Simulation summary

Q: What does DFT (r2SCAN) give for W$_3$GeSi$_5$ (Cm, No. 8) (+3% uniaxial strain along [010], other dimensions held) (remark: doubtful)?
A: The mean density of states in a window of roughly ±0.2 eV centred on E$_F$ is 0.083 states/eV per atom.

Task: estimate the optB88-vdW result for NbTiBa$_2$O$_6$ (P4/mmm, No. 123).
Answer: mean density of states in a window of roughly ±0.2 eV centred on E$_F$ 0.217 states/eV per atom

Q: What does DFT-PBEsol give for TaTiSr$_2$O$_6$ (P4/mmm, No. 123) (+4.5% shear strain between [110] and [001])?
A: The mean density of states in a window of roughly ±0.2 eV centred on E$_F$ is 0.200 states/eV per atom, the strain energy E$_s$ is 6.610 meV per atom and the τ is 3.805 GPa.

Measurements on W (Im-3m) find a shear modulus of 152 GPa (bcc), a Young's modulus of 407 GPa (bcc, 293 K), a C11 of 500 GPa (single crystal, 298 K) and a C12 of 198 GPa (bcc).
Task: estimate the DFT-PBEsol result for wolfram (Im$\bar{3}$m, No. 229).
Answer: mean density of states in a window of roughly ±0.2 eV centred on E$_F$ 0.452 states/eV per atom, Fermi velocity averaged over the Fermi surface 8.079 10⁵ m/s, G$_{VRH}$ 158.1 GPa, Hill-averaged Young's modulus 407.9 GPa, elastic stiffness constant C$_{11}$ 547.0 GPa and elastic stiffness constant C$_{12}$ 211.4 GPa

Task: estimate the PBE+SOC result for D022 TaAl3 (I4/mmm).
Answer: mean density of states in a window of roughly ±0.2 eV centred on E$_F$ 0.150 states/eV per atom and Fermi velocity averaged over the Fermi surface 3.295 10⁵ m/s

Task: estimate the DFT (LDA) result for SnZnCu$_2$O$_4$ (P$\bar{3}$m1, No. 164) (at 4 GPa).
Answer: mean density of states in a window of roughly ±0.2 eV centred on E$_F$ 0.458 states/eV per atom, near-E$_F$ spin polarization -27.61 % and largest atomic spin magnetic moment 0.144 μ_B

Q: What does DFT-PBEsol give for a sheet of aluminium antimonide?
A: The mean density of states in a window of roughly ±0.2 eV centred on E$_F$ is 0.475 states/eV per atom.

Q: What does DFT-PBE give for TiNbC2 (R-3m)?
A: The mean density of states in a window of roughly ±0.2 eV centred on E$_F$ is 0.322 states/eV per atom and the Fermi velocity averaged over the Fermi surface is 6.105 10⁵ m/s.

Q: What does PW91 give for Ru$_{2}$FeNi (C2/m, monoclinic) (biaxial ε$_{∥}$ = -1.2%, (001) plane)?
A: The mean density of states in a window of roughly ±0.2 eV centred on E$_F$ is 1.090 states/eV per atom, the Fermi velocity averaged over the Fermi surface is 3.678 10⁵ m/s, the near-E$_F$ spin polarization is -0.67 % and the largest atomic spin magnetic moment is 2.265 μ_B.

Task: estimate the RPBE result for CsCl-type LiHg (Pm-3m).
Answer: mean density of states in a window of roughly ±0.2 eV centred on E$_F$ 0.298 states/eV per atom and Fermi velocity averaged over the Fermi surface 11.83 10⁵ m/s

Task: estimate the DFT-PBEsol result for AlCuNiMo (Pmmm, No. 47) (+0.5% biaxial strain in the (001) plane).
Answer: mean density of states in a window of roughly ±0.2 eV centred on E$_F$ 1.045 states/eV per atom, Fermi velocity averaged over the Fermi surface 2.527 10⁵ m/s, strain energy E$_s$ 0.496 meV per atom and average of the two in-plane principal stresses (tension taken as positive) 1.104 GPa

Task: estimate the DFT-PBE result for PdAg4Cd2Au (R-3m).
Answer: mean density of states in a window of roughly ±0.2 eV centred on E$_F$ 0.325 states/eV per atom

Q: What does DFT (LDA) give for Tl$_2$V$_3$Sc$_3$C$_2$ (P$\bar{4}$m2, No. 115) (-1% biaxial strain in the (110) plane)?
A: The mean density of states in a window of roughly ±0.2 eV centred on E$_F$ is 0.618 states/eV per atom, the near-E$_F$ spin polarization is -19.15 % and the largest atomic spin magnetic moment is 1.122 μ_B.

Task: estimate the DFT-PBEsol result for ordered Zr$_{0.5}$Hf$_{0.5}$N (P4/mmm, No. 123).
Answer: mean density of states in a window of roughly ±0.2 eV centred on E$_F$ 0.318 states/eV per atom and Fermi velocity averaged over the Fermi surface 9.868 10⁵ m/s

Q: What does DFT (LDA) give for PbGeCTe (P3m1, No. 156)?
A: The mean density of states in a window of roughly ±0.2 eV centred on E$_F$ is 0.231 states/eV per atom and the Fermi velocity averaged over the Fermi surface is 12.53 10⁵ m/s.

Task: estimate the BLYP result for MoHfN$_2$ (P$\bar{6}$m2, No. 187) (-1% biaxial strain in the (0001) plane).
Answer: mean density of states in a window of roughly ±0.2 eV centred on E$_F$ 0.631 states/eV per atom

Q: What does optB88-vdW give for ordered Zr$_{0.5}$Ti$_{0.5}$Te$_2$ (P$\bar{3}$m1, No. 164)?
A: The mean density of states in a window of roughly ±0.2 eV centred on E$_F$ is 0.409 states/eV per atom.

Task: estimate the LAK result for VWO5 (Amm2).
Answer: mean density of states in a window of roughly ±0.2 eV centred on E$_F$ 0.177 states/eV per atom, near-E$_F$ spin polarization 83.96 % and largest atomic spin magnetic moment 0.946 μ_B

Task: estimate the DFT (r2SCAN) result for ordered Hf$_{0.25}$Zr$_{0.25}$Ti$_{0.5}$N (Cmmm, No. 65) (+4.5% biaxial strain in the (001) plane).
Answer: mean density of states in a window of roughly ±0.2 eV centred on E$_F$ 0.460 states/eV per atom, strain energy E$_s$ 69.80 meV per atom and average of the two in-plane principal stresses (tension taken as positive) 21.71 GPa

Q: What does DFT-PBE give for Ni$_4$ZrCaGe$_4$ (C2/m, No. 12)?
A: The mean density of states in a window of roughly ±0.2 eV centred on E$_F$ is 0.702 states/eV per atom.

Q: What does DFT-PBEsol give for InAg (P$\bar{3}$m1, No. 164) (remark: doubtful: the k-mesh, or the interpolation on it, may be too coarse)?
A: The mean density of states in a window of roughly ±0.2 eV centred on E$_F$ is 0.377 states/eV per atom and the Fermi velocity averaged over the Fermi surface is 8.991 10⁵ m/s.

Task: estimate the DFT (LDA) result for GaBNAs (P3m1, No. 156) (on the lattice of AlBNAs).
Answer: mean density of states in a window of roughly ±0.2 eV centred on E$_F$ 0.218 states/eV per atom

Q: What does DFT-PBE give for Al$_2$IrNb (I$\bar{4}$m2, No. 119)?
A: The mean density of states in a window of roughly ±0.2 eV centred on E$_F$ is 0.640 states/eV per atom and the Fermi velocity averaged over the Fermi surface is 3.277 10⁵ m/s.

Q: What does PBE+D3(BJ) give for PtTaS$_4$ (P2/m, No. 10) (at 1 GPa)?
A: The mean density of states in a window of roughly ±0.2 eV centred on E$_F$ is 0.580 states/eV per atom.

Task: estimate the WC result for AgLi (P3m1, No. 156) (+2% uniaxial strain along [11-20]).
Answer: mean density of states in a window of roughly ±0.2 eV centred on E$_F$ 0.326 states/eV per atom, Fermi velocity averaged over the Fermi surface 9.695 10⁵ m/s and uniaxial stress σ (positive in tension) 0.234 GPa

Task: estimate the DFT-PBE result for TaNbCo4 (F-43m) (-2.4% uniaxial strain along [001]).
Answer: mean density of states in a window of roughly ±0.2 eV centred on E$_F$ 1.518 states/eV per atom, near-E$_F$ spin polarization -11.87 %, largest atomic spin magnetic moment 0.251 μ_B, strain energy E$_s$ 6.433 meV per atom and uniaxial stress σ (positive in tension) -6.618 GPa

Task: estimate the rev-vdW-DF2 result for ZrPt2Se6 (P-3m1) (+2.4% biaxial strain in the (0001) plane, other dimensions held).
Answer: mean density of states in a window of roughly ±0.2 eV centred on E$_F$ 0.176 states/eV per atom, strain energy E$_s$ 13.55 meV per atom and average of the two in-plane principal stresses (tension taken as positive) 3.956 GPa

Q: What does DFT (LDA) give for ordered Sn$_{0.125}$Ge$_{0.75}$Si$_{0.125}$ (Cm, No. 8)?
A: The mean density of states in a window of roughly ±0.2 eV centred on E$_F$ is 0.046 states/eV per atom.

Task: estimate the DFT-PBE result for TaWSe$_2$Te$_2$ (P$\bar{6}$m2, No. 187).
Answer: mean density of states in a window of roughly ±0.2 eV centred on E$_F$ 0.537 states/eV per atom

Task: estimate the DFT-PBEsol result for VBaSe$_3$ (P6$_3$/mmc, No. 194) (no spin).
Answer: mean density of states in a window of roughly ±0.2 eV centred on E$_F$ 0.895 states/eV per atom and energy difference E − E$_{FM}$ (reference initialized as FM) 68.42 meV per V atom

Q: What does r²SCAN+SOC give for B20 AlPt?
A: The mean density of states in a window of roughly ±0.2 eV centred on E$_F$ is 0.155 states/eV per atom.

Task: estimate the DFT-PBEsol result for ordered Ba$_{0.5}$Ca$_{0.5}$Si$_2$ (P2/m, No. 10).
Answer: mean density of states in a window of roughly ±0.2 eV centred on E$_F$ 0.197 states/eV per atom